Computed values

Compound; Symmetry; Functional; Result
triclinic CrVO₃; P-1, No. 2; HSE; "largest magnitude of the magnetisation integrated over one Cr-centred atomic sphere 2.43 μ_B; largest magnitude of the magnetisation integrated over one V-centred atomic sphere 1.51 μ_B"
tetragonal CuGaGeTe₄; I-4, No. 82; r²SCAN shifted to the HSE06 gap with spin–orbit coupling; "calculated blueshift of the absorption onset from the bandgap 0.55 eV; lowest photon energy with direct absorption coefficient α_dir ≥ 10 μm⁻¹ 1.62 eV; optical absorption coefficient for vertical transitions at a wavelength of 589 nm 30 per μm; ideal solar cell efficiency for a 0.5 μm thick absorber with direct absorption only 11.9 %"